| Compound | System | Functional | Remark | ¹⁷O Fermi contact term [MHz] | Smallest-magnitude principal value of the ¹⁷O hyperfine tensor [MHz] | Intermediate-magnitude principal component of the oxygen-17 hyperfine interaction [MHz] | Oxygen-17 principal hyperfine parameter A of largest magnitude [MHz] |
|---|---|---|---|---|---|---|---|
| amorphous indium gallium zinc oxide with an atomic ratio of In:Ga:Zn = 3:1:2 | O atom (neighbours Zn at 1.95 Å (which has 4 O), Zn at 2.00 Å (4 O), In at 2.14 Å (3 O), In at 2.25 Å (6 O); 3.32 Å from the defect) at an O vacancy (charge +1; the missing O was bonded to 1 In, 1 Ga and 2 Zn; nearest metals In at 1.8 Å, Zn at 2.2 Å, Zn at 2.6 Å, Ga at 3.0 Å and Ga at 3.6 Å) | LAK on r2SCAN geometries | not checked against measurements; a learned potential made the glass; this form is never the stable one in HSE06 | -44.8 | -35.0 | -35.2 | -64.1 |
| amorphous indium gallium zinc oxide with an atomic ratio of In:Ga:Zn = 3:2:1 | O atom (neighbours Ga at 1.83 Å (which has 3 O), Zn at 1.98 Å (4 O), In at 2.17 Å (6 O); 3.24 Å from the defect) at an O vacancy (charge +1; the missing O was bonded to 2 In and 2 Ga; nearest metals Ga at 1.8 Å, Ga at 1.9 Å, In at 2.2 Å, In at 2.4 Å and Ga at 3.5 Å) | HSE06 on r2SCAN geometries | not checked against measurements; a learned potential made the glass; this form is never the stable one in HSE06 | -31.2 | -18.6 | -19.0 | -56.2 |